DFT results

Within PBE0-D3(BJ)//ωB97X-D3(BJ), the gas-phase bond fission of Y(SiH3)Cl2 yielding Y(SiH3)Cl + Cl (remark: not checked against measurements) is found to have a bond dissociation energy at 0 K of 5.29 eV. Within GGA-PBEsol, the self-adatom on the (0001) surface of hexagonal close-packed ruthenium (bulk-truncated surface) (remark: not checked against measurements) is found to have a formation energy (against the bulk) of 1.50 eV.